DFT results

Within LAK, pyrite-type nickel disulfide (Pa-3) is found to have a density of states within about 0.4 eV of the Fermi level of 0.758 states/eV per atom. Within PBEsol+SOC, Co₂PdPt (P4/mmm) is found to have a density of states within about 0.4 eV of the Fermi level of 1.263 states/eV per atom, a largest spin moment on one atom of 1.882 μB and a largest orbital moment on one atom, in size of 0.111 μB. 1T-zirconium ditelluride was studied in r2SCAN+D3(BJ), where its density of states within about 0.4 eV of the Fermi level equals 0.244 states/eV per atom. Ta2ZrN3 (P-62c) was studied in PBEsol, where its density of states within about 0.4 eV of the Fermi level equals 0.252 states/eV per atom, its shear modulus (Hill average) equals 169.8 GPa, its Young's modulus (Hill average) equals 425.4 GPa, its elastic constant C11 equals 498.0 GPa, its elastic constant C12 equals 205.6 GPa and its elastic constant C13 equals 139.9 GPa. NbMo₃ (Immm) was studied in PBEsol, where its density of states within about 0.4 eV of the Fermi level equals 0.549 states/eV per atom. MgMnO₂ (P4/mmm) was studied in LDA (remark: not the ground state), where its density of states within about 0.4 eV of the Fermi level equals 0.347 states/eV per atom, its spin polarisation near the Fermi level equals -8.33 %, its highest zone-centre vibration of the computed cell equals 511.6 cm⁻¹ and its largest spin moment on one atom equals 3.594 μB. Sc₄AsS₃ (I4/mmm) was studied in optB86b-vdW, where its density of states within about 0.4 eV of the Fermi level equals 0.492 states/eV per atom. Sc₄HfTiIn₆ (I4/mmm) (+2.25% isotropic strain within the (001) plane) was studied in LDA, where its density of states within about 0.4 eV of the Fermi level equals 0.926 states/eV per atom and its largest spin moment on one atom equals 0.013 μB. Within PBEsol, La3YSc4Sb4 (I4mm) (+3.6% shear strain between [001] and [100]) is found to have a density of states within about 0.4 eV of the Fermi level of 1.165 states/eV per atom, an energy relative to the unstrained cell of 3.208 meV/atom and a shear stress of 1.019 GPa. HfFe2Pd9 (P-3m1) was studied in HISS (remark: not the ground state), where its density of states within about 0.4 eV of the Fermi level equals 0.263 states/eV per atom, its spin polarisation near the Fermi level equals -7.35 %, its largest spin moment on one atom equals 3.994 μB and its energy of mixing from FePd3 and HfPd3 in the Pm-3m structure equals -2.198 meV/atom. Within SOGGA, CuGe₂Sb₃ (Cm) is found to have a density of states within about 0.4 eV of the Fermi level of 0.204 states/eV per atom. Sr₈RuIr₃ (Pm-3m) was studied in WC, where its density of states within about 0.4 eV of the Fermi level equals 0.763 states/eV per atom. Within r²SCAN, diamond-structure lead (Fd-3m) is found to have a density of states within about 0.4 eV of the Fermi level of 0.273 states/eV per atom and a highest zone-centre vibration of the computed cell of 113.4 cm⁻¹. Cu₃AuAg (C2/c) was studied in r²SCAN, where its density of states within about 0.4 eV of the Fermi level equals 0.270 states/eV per atom and its highest zone-centre vibration of the computed cell equals 224.9 cm⁻¹. Within HSE06, La₂EuCaMg₂ (I4/mmm) is found to have a density of states within about 0.4 eV of the Fermi level of 0.872 states/eV per atom, a spin polarisation near the Fermi level of -3.45 % and a largest spin moment on one atom of 7.094 μB. Within LDA, Nb₂CoAl₈ (P4/mmm) is found to have a density of states within about 0.4 eV of the Fermi level of 0.514 states/eV per atom. HfZrVN₃ (P-6m2) was studied in rev-vdW-DF2, where its density of states within about 0.4 eV of the Fermi level equals 0.539 states/eV per atom. ZrNi₂Cu₃ (Cmmm) was studied in PBEsol, where its density of states within about 0.4 eV of the Fermi level equals 0.616 states/eV per atom. Ti7TaC4 (R3m) was studied in r²SCAN, where its density of states within about 0.4 eV of the Fermi level equals 0.538 states/eV per atom. Within vdW-DF-cx, ZrV2GaN (Cmcm) is found to have a density of states within about 0.4 eV of the Fermi level of 0.739 states/eV per atom. Within r²SCAN, Hf₂ZrS₂Te₂Se₂ (C2/m) is found to have a density of states within about 0.4 eV of the Fermi level of 0.153 states/eV per atom. Within r²SCAN, GePb₂ (P3m1) is found to have a density of states within about 0.4 eV of the Fermi level of 0.262 states/eV per atom. AuPbBi (F-43m) was studied in PBEsol (remark: doubtful), where its density of states within about 0.4 eV of the Fermi level equals 0.374 states/eV per atom. Within vdW-DF3-opt1, SrPdSiGe₂ (Fmm2) is found to have a density of states within about 0.4 eV of the Fermi level of 0.345 states/eV per atom. KBaSrLa₃Ca₆ (I4mm) was studied in PBEsol, where its density of states within about 0.4 eV of the Fermi level equals 1.457 states/eV per atom, its shear modulus (Hill average) equals 8.54 GPa, its Young's modulus (Hill average) equals 21.63 GPa, its elastic constant C11 equals 31.66 GPa, its elastic constant C12 equals 3.73 GPa and its elastic constant C13 equals 13.58 GPa. Ce₃Ni₂O₆ (I4/mmm) was studied in PBEsol+U, where its density of states within about 0.4 eV of the Fermi level equals 0.231 states/eV per atom, its spin polarisation near the Fermi level equals 97.43 % and its largest spin moment on one atom equals 0.876 μB. chromium tetraphosphide (Immm) was studied in PBEsol+SOC, where its density of states within about 0.4 eV of the Fermi level equals 0.509 states/eV per atom, its largest spin moment on one atom equals 1.639 μB and its largest orbital moment on one atom, in size equals 0.009 μB. Mg₂LaYSc₂Pt₄ (C222) was studied in vdW-DF2, where its density of states within about 0.4 eV of the Fermi level equals 0.788 states/eV per atom and its energy of mixing from MgLaScPt2 and MgYScPt2 in the I-4m2 structure equals 1.706 meV/atom. NbPt₂Ni (C2/m) was studied in PBEsol, where its density of states within about 0.4 eV of the Fermi level equals 1.145 states/eV per atom, its spin polarisation near the Fermi level equals 2.99 %, its highest zone-centre vibration of the computed cell equals 215.2 cm⁻¹ and its largest spin moment on one atom equals 0.081 μB. Zr₃C₂P (P6₃/mmc) was studied in PBEsol, where its density of states within about 0.4 eV of the Fermi level equals 0.298 states/eV per atom, its shear modulus (Hill average) equals 132.7 GPa, its Young's modulus (Hill average) equals 326.0 GPa, its elastic constant C11 equals 342.3 GPa, its elastic constant C12 equals 113.8 GPa and its elastic constant C13 equals 128.9 GPa. Within r²SCAN, BaPtZnIn (Cm) is found to have a density of states within about 0.4 eV of the Fermi level of 0.527 states/eV per atom. LuTi₂AlGa₃ (Fmm2) was studied in r2SCAN+SOC, where its density of states within about 0.4 eV of the Fermi level equals 0.741 states/eV per atom and its energy of mixing from LuTi2Ga4 and LuTi2Al4 in the I4/mmm structure equals -2.904 meV/atom.